Simulation summary

compound, symmetry, system, method, remark, result, lab value
WMoSe4, "Pmmn, no. 59", (010) plane strained biaxially by +0.5%, PBE+D3(BJ), -, hole eff. mass (directional harmonic avg.) 0.860 m_e; E(ε) − E(0) 0.620 meV/atom; mean in-plane stress (negative in compression) 1.110 GPa, -
HgZnTe2, "P-4m2, no. 115", (110) plane strained biaxially by +3%, PET-OMat-S (machine-learned potential), -, lowest zone-center optical phonon frequency (negative if imaginary) 29.43 cm-1, -
SrGa2, "P6/mmm, no. 191", -, DFT-PBE, -, calculated density 4.774 g/cm³; mean NN distance 2.840 Å; cell parameter a 4.369 Å; unit-cell edge length c 4.778 Å; average nearest-neighbor distance at the 12-coordinate Sr site 3.474 Å, a = 4.345 Å (AlB2 type)
Sr2TiSnO6, "Pmm2, no. 25", in the Ba2TiSnO6 lattice, DFT-PBE, -, mean NN distance 2.120 Å; average nearest-neighbor distance at the 12-coordinate Sr site 2.921 Å, -
Sn2Si2CGe3, "Cmm2, no. 35", -, DFT (LDA), -, cell parameter a 7.782 Å; lattice constant b 15.49 Å; unit-cell edge length c 5.511 Å; calculated density 5.236 g/cm³; mean NN distance 2.224 Å, -
InAlN2, "P3m1, no. 156", uniaxially strained by -1.5% along [0001], DFT-PBEsol, -, cell parameter a 3.333 Å; unit-cell edge length c 16.01 Å; calculated density 5.493 g/cm³; mean NN distance 1.971 Å; smallest first-neighbour distance of aluminum 1.868 Å; longest Al–neighbour distance in the first coordination sphere 1.990 Å, -
Al2TeSe, -, sheet, DFT (LDA), -, average in-plane Young's modulus of the sheet 68.07 N/m, -
Sn2Si4C3Ge3, "P3m1, no. 156", -, rev-vdW-DF2, -, volume 17.2 A^3/atom, -
rock-salt ZrN, "Fm-3m, no. 225", -, revTPSS, -, DOS within ~0.2 eV of EF 0.329 states/eV per atom; Fermi velocity averaged over the Fermi surface 10.30 10⁵ m/s, -
InGaTe2, "P4/mmm, no. 123", -, DFT-r2SCAN, -, volume 28.0 A^3/atom, -
SrZrTe6, -, "atomically thin sheet, biaxial strain ε∥ = +1.2%", DFT-PBEsol, -, mean NN distance 3.083 Å; thickness t measured between outermost atomic centres 9.089 Å; smallest first-neighbour distance of zirconium 2.940 Å; longest Zr–neighbour distance in the first coordination sphere 3.209 Å, -
MnFe3Pd2Ni2, P4mm, -, PET-OMat-S (machine-learned potential), without LO-TO splitting, highest optical phonon frequency at Γ 261 cm-1, -